Simulation summary

crystal & case & functional & remark & result \\
\hline
cubic diamond (carbon) & v_C–Ge_C, lowest-energy configuration for each charge state & HSE & - & ε(-1/-2) − E_VBM at ΔV/V = -1.5% (hydrostatic) 2.811 eV; ε(-1/-2) − E_VBM at ΔV/V = +1.5% (hydrostatic) 2.779 eV; (-1/-2) transition level above the valence band maximum under -2% biaxial (001) in-plane strain, for the lowest-energy orientation 2.780 eV; (-1/-2) transition level above the valence band maximum under +2% biaxial (001) in-plane strain, for the lowest-energy orientation 2.572 eV; ε(-1/-2) − E_VBM for the lowest-energy orientation under [110] uniaxial stress at -1% strain 2.739 eV; ε(-1/-2) − E_VBM for the lowest-energy orientation under [110] uniaxial stress at +1% strain 2.744 eV \\
Ge-monolayer-covered Si(001)-(2×1), H-terminated except at the reaction site & reaction C2H5* → H* + C2H4(g) (β-hydride elimination; the group's β H atom goes to the Ge atom that bore the alkyl) at the two atoms of one dimer (Ge-C2H5 and Ge-H), cell cross-section 2.36 nm² parallel to the surface & r2SCAN+rVV10 & - & ΔZPE of reaction (to separated products) -0.19 eV \\
gas-phase reaction Ru(CO)(N₂)⁻ → Ru(N₂)⁻ + CO & - & ωB97M-V//ωB97X-D3(BJ) & not checked against measurements; unsure, as CCSD(T) disagrees; spin-contaminated & energy change on dissociation at 0 K 2.45 eV \\
clean bixbyite In₂O₃(111) & reaction In* + 3 HCl(g) + en(g) → In vacancy holding 3 H + InCl3(en)(g) (en = ethylenediamine) at a top In atom (originally bonded to 5 O), simulation cell with a 1.78 nm² cross-section parallel to the surface & RPBE//r2SCAN+rVV10 & not checked against measurements; the last uptake includes an O atom's return to its site & overall energy of reaction per atom etched -2.72 eV \\
free-standing θ-Al₂O₃(001) slab (C2/m) with 3 cation layers & indices defined for lattice constants 11.8, 2.9, 5.6 Å, nothing adsorbed & r2SCAN on r2SCAN+rVV10 geometries & not checked against measurements & surface energy per unit area (mean of both faces) 2.1 J m⁻²; energy relative to the bulk α (corundum, R-3c) phase 790.0 meV per cation; energy of the crystal that it was cut from relative to the bulk α (corundum, R-3c) phase 54.6 meV per cation; absolute difference in E_vac between the top and bottom surfaces 0.65 eV \\
Al vacancy on the Al termination of P21/m-phase AuAl(001) & β = 92° unit cell, ideal cut with the energetically most stable termination & GGA-PBEsol & not checked against measurements; its lowest form is 2 × Al vacancy plus Al on Au's site plus Au on Al's site plus Al adatom; a lower form of the defect may exist; may depend on the cell's size; may not be converged with the cell's size; this ideal face wouldn't be stable in equilibrium & ΔEf^eff vs. stoichiometric bulk at 300 °C -0.11 eV \\
H transfer from H₂O* to hfac* to form Hhfac* and OH* on the Cu(111) surface & Hhfac: hexafluoroacetylacetone (enol), hfac: hexafluoroacetylacetonate & harmonic transition-state theory on optB88-vdW//rev-vdW-DF2 & the same calculation in rev-vdW-DF2 missed its lab check on barriers & log10 of the reverse reaction rate per site in s⁻¹ at unit coverages and 300 °C 10.4 \\
missing O atom near the interface of a GeO₂ film on Ge(001) & 4.9 Å inside amorphous GeO₂ from interface 2, site with 2 bonds to Ge, EF set at EV of Ge, exchange with O₂ molecules & HSE & one site in one model; not checked against measurements & defect formation energy in charge state 0 3.36 eV; defect formation energy in charge state -1 4.52 eV; defect formation energy in charge state -2 4.78 eV \\